DFT results

SiO2 on (1-100)-oriented SiC (4H polytype), model's 73 C atoms bonded to four Si in the 4H-SiC in a stack
functional: PBEsol on HSE06 geometries
remark: atoms' shifts narrowly missed their lab check; one small model of the interface
mean initial-state C 1s binding-energy shift (relative to the mean line inside the 4H-SiC): -0.02 eV
lowest initial-state C 1s binding-energy shift (relative to the mean line inside the 4H-SiC): -0.24 eV
highest initial-state C 1s binding-energy shift (relative to the mean line inside the 4H-SiC): 0.20 eV